First-principles data

gaseous FeBr by PBE0-D3(BJ) (remark: a ground state's spin is unsure) => d_Fe-Br (central atom-ligand bond) 2.243 angstrom, intrinsic atomic orbital (IAO) charge of the central Fe atom 0.54 e, Q_Bader of the central Fe 0.56 e